First-principles data

monoclinic ordered Ta₀.₇₅Nb₀.₂₅N in C2, +3.38% shear strain between [010] and [100] by LDA => calculated band gap 0.5 eV